DFT results

| crystal | symmetry | case | method | remark | result |
|---|---|---|---|---|---|
| Cs2Hg3I8 | Cm | point defect V_Cs^×, 26-atom cell, from the pure elements | hybrid DFT (HSE06) | doubtful: it includes the strain energy of another functional's geometry | E_form 4.87 eV |
| Sr9In3O2 | P-3m1 | point defect Ca_Sr (12-fold site), 1 in 18 | hybrid DFT (HSE06) | - | substitutional energy -0.21 eV |
| Cs2Li4AsSb | Pmm2 | Pt substituting for Li (next to 1 As, 3 Li and 2 Sb), 1 in 16 | r²SCAN+rVV10 | - | substitutional energy 1.15 eV |
| Zr5Ge3 | P63/mcm | - | DFT (r2SCAN) | - | average DOS within approximately ±0.4 eV of the Fermi level 0.494 states/eV per atom |
| SrHfPd2 | P4/mmm | (110) face, 9.6 Å film | hybrid DFT (HSE06) | - | calculated electronic band gap 0.00 eV |
| Sr2MgSn | Fm-3m | (110) face, 11.3 Å film | rev-vdW-DF2 | doubtful: it includes the strain energy of another functional's geometry | surface formation energy 0.58 J/m^2 |
| La5GeSe4 | I4/m | point defect H_i^×, 30-atom cell, from the pure elements | DFT-PBEsol | - | E_form -0.04 eV |
| RhPt3 | P4/mmm | point defect Pd_Pt (site 1 of 2), under +2.4% of biaxial strain in the (001) plane, 1 in 24 | DFT-PBEsol | - | average DOS within approximately ±0.4 eV of the Fermi level 1.603 states/eV per atom |
| LaIrCu | C2/m | point defect V_Ir^×, 36-atom cell | BLYP | - | average DOS within approximately ±0.4 eV of the Fermi level 0.578 states/eV per atom |
| HfNbTi2C4 | Cm | (010) face, 4.7 Å film | hybrid DFT (HSE06) | - | calculated electronic band gap 0.00 eV |
| Zr2Sn3S10 | P-3m1 | point defect In_Sn (site 2 of 2), 1 in 9 | HSE06+D3(BJ) | doubtful: it includes the strain energy of another functional's geometry | substitutional energy 1.22 eV |
| Y2Co3Ge | P63/mmc | point defect Co_Ge^×, 36-atom cell | DFT (r2SCAN) | - | average DOS within approximately ±0.4 eV of the Fermi level 0.714 states/eV per atom; near-EF spin polarization -35.03 %; cell spin magnetic moment 22.42 μ_B; largest atomic spin magnetic moment 1.750 μ_B |
| ScMnGe | I4/mmm | - | PBEsol+SOC | - | magnetic moment 0.53 Bohr magnetons per atom |
| Ni3Sn2Sb2 | Cm | (010) face, 4.0 Å film | GAM | - | average DOS within approximately ±0.2 eV of the Fermi level 0.561 states/eV per atom |
| SnGe7Si4 | Pm | - | AM05 | - | formation energy per atom 0.05 eV/atom |
| Mg5Ga4Al4 | P-1 | point defect V_Mg^× (4-fold site), 26-atom cell, from the pure elements | DFT-PBEsol | - | E_form 1.18 eV |
| TiNi2Si6 | P-3m1 | (10-10) face, 12.8 Å film | hybrid DFT (HSE06) | - | calculated electronic band gap 0.00 eV |
| SnGe2 | Cmcm | - | DFT-PBEsol | - | atomic volume 26.5 Å³/atom |
| TiSi3O8 | P3m1 | - | BEEF-vdW | doubtful: it includes the strain energy of another functional's geometry | formation energy per atom -2.85 eV/atom |
| TaPd | P4/nmm | point defect Mo_Ta, 1 in 16 | r²SCAN+SOC | doubtful: it includes the strain energy of another functional's geometry | substitutional energy 1.10 eV |
| Y2Sc3In3N8 | C2/m | point defect Lu_Y, 1 in 4 | DFT (r2SCAN) | - | substitutional energy -0.34 eV |
| Sc2In3GaN6 | C2/m | - | PET-OMAD-S (machine-learned potential) | - | G_VRH 107.8 GPa; isotropic Young's modulus in the Voigt–Reuss–Hill (VRH) scheme 269.6 GPa; Poisson's ratio (Hill) 0.251; polycrystalline longitudinal sound velocity 6.805 km s⁻¹; polycrystalline shear wave velocity 3.925 km s⁻¹; elastic-constant Debye temperature TD 572.6 K |
| CaZnAsH | R-3m | - | r²SCAN+SOC | - | calculated minimum vertical band gap 2.071 eV |
| Y4Rh3Pd | P4/mmm | point defect Rh_Pd^×, 32-atom cell, from the pure elements | DFT (r2SCAN) | - | E_form 0.07 eV |